Calculated properties

initially bare monoclinic HfO2(-111), then modified (added HF: 1.5 per nm²), recoil ejection of F from the surface, kick along the outward normal to the F atom, which has 1 F-Hf bond to the surface and lies 0.07 Å below the highest atom, 1.31 nm² cell at 0 K, one trajectory after a recoil of 8.014 eV; r2SCAN molecular dynamics; F height change z(6.14 fs) − z(0): 0.54 Å; F height change z(12.94 fs) − z(0): 1.07 Å; F height change z(19.26 fs) − z(0): 1.52 Å; F height change z(27.61 fs) − z(0): 2.05 Å; F height change z(36.56 fs) − z(0): 2.58 Å; F height change z(45.56 fs) − z(0): 3.07 Å
4H-carborundum, substitutional Pt on the Si site, 4H polytype, +2 charge state at the silicon h site; r2SCAN + T-matrix (remark: not checked against measurements; the defect's scattering is probably a little low; a charged defect's resonance can depend on the cell's size); f_res,min from the phonon scattering phase shifts, sharp or broad resonance: 3.3 THz
gas-phase ligand exchange TaH3Cp2 + Zn(C2H5)2 → TaH2(C2H5)Cp2 + ZnH(C2H5); PW6B95-D3(BJ)//ωB97X-D3(BJ) (remark: not checked against measurements); ΔH_rxn at 298 K: 38.6 kJ mol⁻¹
interstitial hydrogen near the interfaces of a Hf0.5Zr0.5O2/SiO2 bilayer dielectric on Si(001), interface 2 (first one between SiO2 and Hf0.5Zr0.5O2), 0.7 Å into a-SiO2, bonded to 1 O (charge +1) or 1 Hf (charge -1); DFT-HSE06 (remark: one site in one model; its depth differs with its charge; this method missed its lab check); (+1/-1) charge transition level above the Si VBM: 0.57 eV; Ec − E(+1/-1), Si: 0.56 eV; defect level (+1/-1) above EV of a-SiO2: 4.10 eV; EC − Et (+1/-1, a-SiO2): 3.37 eV; defect level (+1/-1) above EV of a-Hf0.5Zr0.5O2: 3.67 eV; EC − Et (+1/-1, a-Hf0.5Zr0.5O2): 1.63 eV
rearranged, initially bare monoclinic ZrO2(001) surface at an adsorbed HF coverage of 16.8 nm⁻², surface area of 1.07 nm² per cell; r2SCAN+rVV10 (remark: a rebuilt layer, which a real surface needn't reach); VBM of the upper half of the slab vs. vacuum: -8.12 eV; conduction band minimum of the slab's upper half relative to vacuum: -3.38 eV
the gas-phase ligand exchange BBr2CH2CH3 + Zn(C2H5)2 → BBr(CH2CH3)2 + Zn(C2H5)Br; CCSD(T)//ωB97X-D3(BJ) (remark: not checked against measurements); ΔH_rxn at 298 K: -114.0 kJ mol⁻¹
zero-bias junction of FE Hf0.5Zr0.5O2(001) (Pca2_1) with Ta-terminated TaC(111) on both sides, 8 cation layers, ordered alloy, rock-salt TaC strained to match the film, abrupt interfaces, single domain, polarization referenced to cubic fluorite; TASK on r2SCAN+rVV10 geometries (remark: the same calculation in r2SCAN+rVV10 missed its lab check; includes any change in the interface's bonding); Φn(P away from electrode) − Φn(P toward electrode): -0.81 eV
α-quartz SiO2 [P3221], Zr on Si's site next to interstitial Li, charge 0, spin 1/2, about C2 symmetry, nucleus: O with 2 Si at 1.62 Å, 3.51 Å from the atom with the most spin, mean of 2 alike; PBEsol on HSE06 geometries; isotropic ¹⁷O hyperfine constant A_iso: -5.91 MHz; anisotropic part b of the ¹⁷O hyperfine interaction (A∥ = a_iso + 2b): -0.42 MHz; ¹⁷O quadrupole coupling constant: -5.19 MHz; integrated spin magnetization in the atom's Voronoi volume: 0.008 electrons
amorphous GaZnO_x (Ga/Zn = 2/1), Zn atom (bonded to 5 O; to 4 O without the defect; 2.62 Å from the defect) (the higher in coupling of 2 such) at interstitial H (charge +1; as a hydroxyl; nearest metals Ga at 2.3 Å, Zn at 2.6 Å, Zn at 2.6 Å, Ga at 3.0 Å and Zn at 3.3 Å); DFT-r2SCAN (remark: such values missed their lab check; a learned potential made the glass); C_Q (e²qQ/h) of ⁶⁷Zn: 33.6 MHz; EFG asymmetry parameter η: 0.67
cubic yttrium(III) oxide [Ia-3, no. 206], substitutional Zr on the Y site, charge 0, spin 1/2, on the Y site with 6 O at a mean 2.28 Å, about C3 symmetry, nucleus: Zr with 6 O at 2.17 to 2.25 Å, part of the defect and with the most spin; DFT-HSE06 (remark: hardly checked against measurements for such a metal; much of the isotropic part may be the PAW potential's error; the isotropic part is numerically unsure by about 3 MHz; the orbital term is left out, and may be large; the isotropic part lacks core polarization); A(⁹¹Zr) principal value (smallest in magnitude): -48.2 MHz; ⁹¹Zr principal hyperfine coupling constant of intermediate magnitude: -48.2 MHz; largest-magnitude principal value of the ⁹¹Zr hyperfine tensor: -78.6 MHz
Cl interstitial in amorphous Ga-Zn-O (Ga:Zn = 1:1), EF − E_CBM = 0, Δμ = 0 with respect to ½Cl2; DFT-r2SCAN (remark: a learned potential made the glass; not checked against measurements); std. dev. of formation energy over sites, q = -1: 0.48 eV
HfO2:La (tetragonal P42/nmc, 12.5 cat.% La, compensating V_O at 3.12% of O sites, dopants sequentially filling adjacent cation planes ⊥ polar-phase c axis), no applied stress or strain, modeled with a Hf28La4O62 cell; r2SCAN+rVV10 (remark: the tetragonal cell is distorted, and is tetragonal only on average; the cell is held, and may deform if free; the atoms moved further after the cell was relaxed, which leaves some stress); mean Born effective charge on La atoms: 4.27 e; mean Born effective charge on Hf atoms: 5.22 e; mean Born effective charge on O atoms: -2.63 e
cadmium(II) telluride, P interstitial; DD-RSH-CAM (remark: a lower state may be missing; a charge may not be stable; this method missed its lab check on levels); zero-phonon line energy E_ZPL for capture of a hole by the defect with charge 0: 1.11 eV; reorganisation energy λ for hole capture by a centre of charge 0: 0.89 eV
polar orthorhombic (Pca21) HfO2 with Ca on 6.25% of the cation sites and compensating vacancies on 3.12% of the O sites, 0% biaxial strain relative to the polar phase's (111) plane, lowest-energy orientation for this phase, one Hf30Ca2O62 SQS cell; HSE06 on r2SCAN+rVV10 geometries (remark: not checked against measurements); highest occupied level relative to that of the polar Pca2_1 film, aligned at the anions: 0.00 eV; conduction band edge relative to that of the polar Pca21 film, with levels aligned at the anions: 0.00 eV
magnesia, substitutional Sc on the Mg site paired with a H interstitial, charge 0, C3v symmetry, local vibrational mode: the 2nd highest of 2, 2-fold degenerate; RPBE at r2SCAN's lattice; ω_harm: 1588 cm^-1
molybdenum [Im-3m, no. 229], interstitial-substitutional O-S pair (S on the Mo site), supercell size: 108 sites; PBEsol on rescaled r2SCAN geometries (remark: not checked against measurements; the interaction reaches far, so further shells and periodic images may matter; only an order of magnitude, with no vibrational entropy); base-10 logarithm of the mass-action constant for pair formation at 100 °C (dilute solution, concentrations per host atom): 22.3; base-10 logarithm of the mass-action constant for pair formation at 400 °C (dilute solution, concentrations per host atom): 12.1
germanium, substitutional Nb impurity, most favourable atomic arrangement for each defect charge; DD-r2SCAN; isotropic elastic dipole in charge state -1 with the Fermi level at the VBM (positive for lattice expansion): 4.9 eV
β-phase Si3N4 (0001) surface with areal densities of 6.0 NH2/nm² and 6.0 NH/nm², band of the C-H stretch of CH bonded to two C and Ru (5 modes per cell) at the reacting site after the step N-H* + RuCp2 → N-Ru(C5H5)* + CpH, in-plane cell area of 1.5 nm²; DFT-PBEsol (remark: such values missed their lab check in r2SCAN+rVV10; the product may have lower forms); intensity-weighted mean harmonic frequency: 3130 cm^-1
amorphous In-Ga-Zn oxide (In:Ga:Zn = 3:2:1), Zn atom (neighbours O at 1.93, 1.98, 1.99 and 2.02 Å; nearest metal In at 2.93 Å), defect-free, quenched sample 7; DFT-r2SCAN (remark: not checked against measurements; a learned potential made the glass); initial-state chemical shift of the Zn 1s binding energy from its mean in the defect-free film: 0.25 eV
perovskite CaTiO3 with 1 Ba for Ca and 1 Zr for Ti in 8 formula units, one quasi-random cell, stress-free, space group P1; r2SCAN+rVV10 (remark: not checked against measurements); average bond length dav of Ca: 2.472 Å; d_min of Ca bonds: 2.282 Å; CN_eff(Ca): 7.4; maximum displacement of calcium atoms from their ideal sites: 0.54 Å; average bond length dav of Ba: 2.790 Å; d_min of Ba bonds: 2.608 Å
reaction O2* → 2 O* on Ru(10-15) precovered with 2.2 tmm per nm², 1.35 nm² cell, tmm: trimethylenemethane; r2SCAN+rVV10//rev-vdW-DF2 (remark: the same calculation in rev-vdW-DF2 missed its lab check on clean surfaces' barriers; counts from the reactant's rearranged layer; the search may have missed a lower arrangement of the layer; no saddle was found on the path; the clean surface's value is doubtful); shift in the gas-referenced energy maximum of the proposed path relative to the clean surface: -0.17 eV
the aqueous reaction CH3C(O)OOH + SiF3(CH2SiH3) → CH3COOH + SiF3(OCH2SiH3), undissociated molecules at 1 mol/L in pure water, no explicit solvent; DLPNO-CCSD(T)/CBS//B3LYP-D4 plus ωB97M-V/SMD solvation (remark: checked against only a few measurements); change in Gibbs energy on reaction at 25 °C: -301.3 kJ mol⁻¹
amorphous In-Zn oxide (In:Zn = 1:3), O atom (of those within 4 Å) whose 1s level changes most at an O vacancy holding one H (charge -1; with two electrons trapped on metals); HSE06 on r2SCAN geometries (remark: such values missed their lab check; a learned potential made the glass; most sites may ionize in a larger cell; some sites aren't minima in HSE06; some sites include a lasting rearrangement of the glass; most sites are probably less stable than at charge +1); mean magnitude of the ¹⁷O quadrupolar coupling constant C_Q over 27 sites: 3.57 MHz; lower end of the range of ¹⁷O C_Q magnitudes across 27 sites: 1.11 MHz; largest absolute ¹⁷O NQCC (C_Q) of 27 oxygen sites: 5.96 MHz; 1σ variation over 27 sites in the unsigned ¹⁷O NMR quadrupolar coupling C_Q: 1.38 MHz; mean absolute ¹⁷O NQCC (C_Q) for the 3 sites with a first coordination shell of 2 In and 2 Zn: 2.04 MHz; mean absolute ¹⁷O NQCC (C_Q) for the 6 sites with a first coordination shell of 1 In and 2 Zn: 5.13 MHz
single Mo adatom on W(110) covered by one pseudomorphic Ru layer; DFT-PBEsol (remark: the same calculation in r2SCAN+rVV10 missed its lab check on metal adatoms; the clean slab's structure differs between functionals; the added element's arrangement is assumed); Ead, free-atom reference (negative for exothermic adsorption): -6.126 eV
N_O with added H near the a-Al2O3/a-In3GaZn2O8 interface, d_int = 2.4 Å (in a-In3GaZn2O8, from interface #1); DFT-r2SCAN (remark: one site in one model; includes a wider rearrangement of the stack; its depth differs with its charge; the passivant doesn't stay bonded at the defect; not checked against measurements); hydrogen binding energy (positive when bound, relative to the free atom) for a charge-conserving reaction at q = +5: 3.06 eV; binding energy of H relative to a free H atom (positive if bound), Fermi level at the VBM of amorphous In3GaZn2O8: 3.28 eV; binding energy of H relative to a free H atom (positive if bound), Fermi level at midgap of amorphous In3GaZn2O8: 3.06 eV
ordered Hf0.5Zr0.5O2 [Pc, no. 7], substitutional La on the Zr site paired with an O monovacancy, polar orthorhombic phase, Hf and Zr in alternate (001) planes, charge -1, on the O site with 2 Zr at 2.04 to 2.16 Å and 1 Hf at 2.13 Å, atom: O with 2 Hf at 2.09 to 2.21 Å, 1 Zr at 2.17 Å and 1 La at 2.48 Å, 2.5 Å from the defect; r2SCAN ΔSCF (remark: such values missed their lab check); O 1s binding energy shift with respect to the corresponding site in the pristine bulk: -0.51 eV; O 1s binding energy minus its site-averaged value in the defect-free lattice: -0.30 eV; initial-state term of ΔEB(O 1s) (defective minus perfect crystal, same site): -0.48 eV; screening contribution to the O 1s binding-energy shift with respect to the corresponding site in the pristine crystal: -0.03 eV
extra Be atom in porous organosilicate glass (SiCOH) with two methyl groups to three Si, EF = Eg/2 above the VBM; DD-PBE0 on r2SCAN geometries (remark: not checked against measurements; the glass is a bond-switching model; no lower charge was tried); most stable charge state: 2 e
molybdenum hemicarbide [Pbcn, no. 60], substitutional Pt on the Mo site, rich limits from the elemental reference phases or the onset of spontaneous vacancy formation, neglecting secondary compound phases; PBEsol on r2SCAN geometries (remark: not checked against measurements); Pt impurity formation energy in the Mo-rich limit, referenced to bulk Pt: 1.62 eV; Pt impurity formation energy in the C-rich limit, referenced to bulk Pt: 1.32 eV
amorphous In-Ga oxide (In:Ga = 2:1), O atom (bonded to 2 In and 2 Ga; 3.44 Å from the defect) at an O vacancy holding one H (charge -1; as H on metal; the missing O was bonded to 3 In and 1 Ga; nearest metals In at 1.9 Å, Ga at 2.1 Å, In at 2.1 Å, In at 2.6 Å and In at 3.3 Å); HSE06 on r2SCAN geometries (remark: such values missed their lab check; a learned potential made the glass; the structure isn't a minimum in HSE06; it may ionize in a larger cell; metals trap two of the electrons, and in HSE06 such forms are almost never as stable as charge +1); C_Q (e²qQ/h) of ¹⁷O: 5.12 MHz
In2O3 (Ia-3) with B on 3.12% of the In sites (9.5×10²⁰ cm⁻³), periodic array of neutral dopants, site beside 6 O, at the undoped r2SCAN lattice, site symmetry 1; DFT-r2SCAN (remark: not checked against measurements; another form is close in energy, and other methods may prefer it); solute lattice expansion coefficient (linear strain per solute number density): -1.62 Å3; calculated bandgap shift caused solely by the dopants' lattice strain: 0.026 eV
SiH3 on Si-terminated C54 TiSi2(111) with 5.9 preadsorbed I atoms per nm², in-plane cell area 1.36 nm²; rev-vdW-DF2 (remark: the surface itself rearranges; the layer has a lower arrangement that the search missed); Bader charge on the adsorbate (net): -0.41 e; Δφ on adsorption: 0.02 eV; highest harmonic vibrational frequency of the adsorbate: 2096 cm^-1
rhombohedral lanthanum aluminum oxide [R-3c, no. 167], substitutional Cu on the Al site, spin state with total moment 2 μB for defect charge 0 and 1 μB for defect charge -1; DD-r2SCAN (remark: such values missed their lab check); FWHM at 0 K of the luminescence from electron capture by a centre of charge 0: 0.58 eV; emission FWHM at 0 K for hole capture in charge state -1: 0.54 eV